Compound & Symmetry & Method & Average volume per atom [A^3/atom] \\
\hline
TiVO4 & I-4m2, No. 119 & r²SCAN & 11 \\